| Crystal | Symmetry | Functional | Elastic Debye temperature [K] |
|---|---|---|---|
| ordered In0.5Ga0.25Al0.25Sb | Pm | PET-OMat-S (machine-learned potential) | 214.6 |